Calculated properties

compound  symmetry  system  functional  remark  result
ZrTi3N4(010) slab  C2/m  7.6 Å thick film  PBEsol  -  mean distance to the nearest neighbour 2.022 Å; distance between the film's outermost nuclei 6.071 Å; shortest distance between two atoms 1.933 Å
Cr2CO  P-6m2  -  PBE  doubtful; without LO-TO splitting  highest zone-center phonon 672 cm-1